| Crystal | Symmetry | Method | Result |
|---|---|---|---|
| CaCuV₂O₇ | P2/c | r²SCAN | m*_h (22° off [101]) 19 m_0 |
| KCd₂Zn₂As₂P | R3̄m | r²SCAN | effective hole mass parallel to the ab plane 0.37 m_0; hole effective mass along [001] 4.5 m_0 |